Simulation summary

r²SCAN+rVV10 gives the added Al atom (originally bonded to 5 F) carrying 1 CH3COO (the surface has 1 F fewer) on α-AlF3 (01-12) surface with one additional AlF3 unit on it (surface area of 1.92 nm² per cell) (remark: a state may be metastable) a Bader atomic charge of Al of 2.63 e, a combined Bader charge of the ligands of -0.83 e, a Δz(Al), outward positive of 0.50 Å, a smallest bond length linking the aluminum atom to the surface of 1.73 Å and a number of surface atoms still bonded to the Al atom of 2.

r²SCAN+rVV10 gives a neutral Al atom on C's site in bare diamond(001)-2×1 (A = 1.01 nm² per surface cell) (remark: a structure isn't fully relaxed; its electronic state is in doubt) a Bader charge of the Al atom (in the fourth atomic layer (between the dimer rows)) of 2.40 e.

HSE06 hybrid DFT predicts that Al on N's site in a stack of amorphous Ta2O5 between TiN(001) electrodes with 5.2 more O per nm² (1.5 Å from the electrode surface plane at interface 1, coordinated by 5 Ti, 8.6×10¹³ cm⁻²) (remark: one site in one model; the defect moves or rebonds away from this site) has a qB(Al), the net Bader charge of 1.74 e.